anisotropic Eliashberg theory in r2SCAN predicts that WTa (space group #227) has a superconducting temperature by anisotropic Eliashberg theory in r2SCAN of 0.3 K.
r2SCAN+rVV10 gives Ge2Sb2Se5 (space group P-3m1) a bulk modulus of 41 GPa.
r2SCAN+rVV10 predicts that ZnBe₃Ta₂ (space group #166) has an energy of formation of -0.19 eV/atom.
r²SCAN gives BeCa₂N₂ (space group #12) a volume of 14.4 Å³/atom.
Boltzmann equation in r2SCAN+rVV10 gives Pb₂AsI (space group #166) (remark: without scattering by electrons; metallic, and in good metals electrons carry most of the heat; the lattice part leaves out scattering by electrons, so may be too high) a ratio of the best direction's lattice thermal conductivity to the worst's at 300 K by the Boltzmann equation in r2SCAN of 1.36, a lattice thermal conductivity in its worst direction at 300 K by the Boltzmann equation in r2SCAN of 1.06 W/(m K) and a mean lattice thermal conductivity in r2SCAN with dispersion forces at 300 K of 1.3 W/(m K).
GGA-PBEsol gives Sn₂Ni (space group #225) a shear modulus of 36 GPa and a Young's modulus of 97 GPa.
DD-r2SCANH with spin-orbit coupling gives Ag2ZnBr2Cl2 (space group Pmn21) an excess of the least direct gap over the band gap by DD-r2SCANH of 0.00 eV.
HSE gives PtZnMgO₄ (space group #91) a calculated band gap of 3.52 eV.
r²SCAN gives Ni₃Sc₂ (space group #64) a share of the positive part of the expansion at 300 K that modes with a negative Grüneisen parameter cancel, by r2SCAN of 0.00 % and a mean linear thermal expansion at 300 K in the full quasi-harmonic approximation by r2SCAN of 12.4 10⁻⁶/K.
strained cells' levels (r2SCAN, without spin-orbit coupling) predicts that In₂BaSb₄ (space group #62) has a holes' deformation potential of 1.3 eV.
Boltzmann equation in r2SCAN predicts that ZrBa₄N₄ (space group #2) has a share of the lattice thermal conductivity that is tunnelling between modes at 300 K by the Boltzmann equation in r2SCAN of 38.26 %, a ratio of the best direction's lattice thermal conductivity to the worst's at 300 K by the Boltzmann equation in r2SCAN of 1.33, a lattice thermal conductivity in its worst direction at 300 K by the Boltzmann equation in r2SCAN of 0.94 W/(m K), a mean width of the phonons, as a share of their frequency, at 300 K by the Boltzmann equation in r2SCAN of 6.83 %, a mean lattice thermal conductivity at 300 K by the Boltzmann equation in r2SCAN of 1.05 W/(m K) and a mean lattice thermal conductivity in r2SCAN at 300 K in grains of 20 nm of 0.824 W/(m K).
HSE gives CNAS (NbAl₃Ca₃Si₂O₁₄) a calculated least direct gap of 5.78 eV, a density of 3.49 g/cm³ and an energy above competing phases of 4 meV/atom.
r2SCAN+rVV10 gives HgCu₂GeTe₂Se₂ (space group #5) a shear modulus of 23 GPa and a Young's modulus of 61 GPa.
PBEsol, with HSE06's band energies predicts that ErCsO₂ (space group #194) has a weighted hole mobility, the mobility times the density-of-states mass to the power 3/2 of 20 cm²/(V s) and a hole mobility in the basal plane, where the crystal is tetragonal, trigonal or hexagonal of 6 cm²/(V s).
r2SCAN+U with independent particles and r2SCAN+U's gap, where absorption reaches 1 per μm gives VHfO₄ (space group #12) (remark: by direct transitions alone, 0.11 eV above the indirect gap) a photon energy at which absorption reaches 1 per μm of 1.54 eV.
r2SCAN+rVV10 predicts that a (001)-oriented AgYTe₂ surface (space group #113) has a surface energy of 0.51 J/m2.
r²SCAN gives Ni₃Tb₂Si₅ (space group #72) a bulk modulus of 145 GPa.
Boltzmann equation in r2SCAN gives Sn₂Zn₂Sb₃P (space group #5) a share of the lattice thermal conductivity that is tunnelling between modes at 300 K by the Boltzmann equation in r2SCAN of 1.00 %, a ratio of the best direction's lattice thermal conductivity to the worst's at 300 K by the Boltzmann equation in r2SCAN of 1.08, a lattice thermal conductivity in its worst direction at 300 K by the Boltzmann equation in r2SCAN of 9.98 W/(m K), a mean width of the phonons, as a share of their frequency, at 300 K by the Boltzmann equation in r2SCAN of 0.70 % and a mean lattice thermal conductivity at 300 K by the Boltzmann equation in r2SCAN of 10.40 W/(m K).
Boltzmann equation in the hybrid HSE06 predicts that GaLa₂P (space group #63) has a share of the lattice thermal conductivity that is tunnelling between modes at 300 K by the Boltzmann equation in HSE06 of 2.25 % and a mean width of the phonons, as a share of their frequency, at 300 K by the Boltzmann equation in HSE06 of 1.57 %.
r²SCAN gives half-Heusler BiPdNd a lattice thermal conductivity along a at 300 K by the Boltzmann equation in r2SCAN of 4.74 W/(m K), a lattice thermal conductivity along b at 300 K by the Boltzmann equation in r2SCAN of 4.74 W/(m K), a lattice thermal conductivity along c at 300 K by the Boltzmann equation in r2SCAN of 4.74 W/(m K), a free path beyond which half of the heat is carried at 300 K by the Boltzmann equation in r2SCAN of 28.0 nm, a mean lattice thermal conductivity with one isotope of each element at 300 K by the Boltzmann equation in r2SCAN of 4.80 W/(m K) and a share of the heat-carrying phonons' scattering that is by four-phonon collisions at 300 K by the Boltzmann equation in r2SCAN of 10.0 %.
strained cells' stresses (r2SCAN) gives Ag₃LaS₃ (space group #148) a longitudinal modulus, as AMSET was given it of 87 GPa.
r²SCAN gives SnEuI₄ (space group #13) (remark: the magnetic order is undecided) a net moment of 1.17 μB/atom.
r2SCAN+rVV10 gives a (110)-oriented Al₄InSb₅ surface (space group #44) a surface energy of 0.84 J/m2.
G0W0 with spin-orbit coupling gives Cd3TeSe2 (space group Fdd2) a calculated band gap of 1.49 eV.